Simulation summary

Formula & Symmetry & Case & Method & Remark & Result & observed \\
\hline
MoVSe2Te2 & Pm & sheet, 1 layer & r2SCAN+rVV10 & - & D(E) averaged from about 0.2 eV below to about 0.2 eV above EF 0.411 states/eV per atom; DOS spin polarization near EF -39.51 %; largest local magnetic moment (spin contribution) 1.091 μB & - \\
scandium indium bismuth oxide (Sc4InBiO) & P21/m, no. 11 & neutral scandium vacancy defect (Vac_{Sc}) (site 3 of 3), simulation box of 28 atoms & v2-sregTM & - & D(E) averaged from about 0.4 eV below to about 0.4 eV above EF 0.729 states/eV per atom & - \\
radium gold oxide (Ra2AuO3) & Immm, no. 71 & (001) surface, t_film = 20.1 Å & r2SCAN & - & average nearest-neighbour interatomic distance 2.323 Å; film thickness measured between the outermost atomic centers 17.66 Å; smallest interatomic separation 2.057 Å & - \\
gallium aluminum arsenide (GaAl3As4) & Cm, no. 8 & germanium incorporated on the gallium sublattice (Ge_{Ga}) (site 1 of 2), on 1 of 4 sublattice sites & HSE06 & doubtful & calculated largest energy gap near the Fermi level 1.038 eV; total spin moment ms of the cell 0.000 μB; largest local magnetic moment (spin contribution) 0.000 μB & undoped Ga0.25Al0.75As (alloy, F-43m): band gap 2.0 eV (300 K, indirect, Schottky barrier photoresponse) \\
GaIn3NAs3 & Cm, no. 8 & (010) surface, t_film = 4.0 Å & HSE12s & - & calculated direct gap Eg,dir 2.488 eV & - \\
molybdenum rhenium sulfide (Mo3Re2S10) & Cm, no. 8 & two-dimensional (2D) nanosheet, 2-layer & BEEF-vdW & - & ionization potential 4.69 eV & - \\
Mg3Pt4Zn & C2/m & - & HSEsol & - & D(E) averaged from about 0.4 eV below to about 0.4 eV above EF 0.195 states/eV per atom & - \\
TiRuO3 & R-3 & neutral O vacancy, 40-atom cell & DD-r2SCANH & - & calculated largest energy gap near the Fermi level 1.109 eV; calculated E_LUMO − E_HOMO 1.109 eV & - \\
Sc5As4Se & I4/m, no. 87 & neutral scandium vacancy defect (Vac_{Sc}) (next to 5 As and 1 Se), 30-atom supercell, elemental reference states & r2SCAN+SOC & doubtful: it includes the strain energy of another functional's geometry & formation energy E_f 4.08 eV & - \\
titanium germanide (Ti2Ge) & P63/mmc, no. 194 & (10-10) surface, t_film = 11.6 Å & HSE06 & doubtful: it includes the strain energy of another functional's geometry & surface energy γ 2.26 J/m^2 & - \\
Co3PdNi6 intermetallic & P21/m, no. 11 & (010) surface, t_film = 5.2 Å & HSE06 & - & calculated band gap 0.00 eV & - \\
Cs4OBr2 & I4/mmm, no. 139 & - & MACE-MPA-0 (machine-learned potential) & - & volume per atom 43.9 Å3/atom & - \\